At the r2SCAN level, an O atom (bonded to 1 Ga and 2 Zn; 3.65 Å from the defect) at interstitial H (charge -1; as a hydroxyl; nearest metals Ga at 2.6 Å, In at 2.9 Å, In at 3.0 Å, Ga at 3.8 Å and Zn at 3.8 Å) in low-density amorphous InGaZnO4 (4.75 g/cm³) (remark: such values missed their lab check; a learned potential made the glass; metals trap two of the electrons, and in HSE06 such forms are almost never as stable as charge +1) shows a ¹⁷O quadrupolar coupling constant C_Q of 4.69 MHz and an electric-field-gradient (EFG) asymmetry η of 0.55.